Computed values

We ran optB88-vdW//rev-vdW-DF2 on H elimination from cyclo[CH₂CH₂CH₂CHCHCH]* on Mo(111) to give chd* + H* (chd: 1,3-cyclohexadiene) (remark: not checked against measurements) and found that its ΔEr (each adsorbed species calculated separately) is -0.37 eV.
When the reaction TiCl4 → TiCl3* + Cl* at a full inhibitor layer of acetic acid (bound by AcOH → C2H3O2* + ½ H2; 7.6 per nm²), less one molecule per cell, on bare Ru(0001) (1.57 nm² cell) is calculated with optB88-vdW//r2SCAN+rVV10 (remark: not checked against measurements; includes a rearrangement of the surface), the ΔE_rxn (separated reactants → adsorbed products) is -0.69 eV.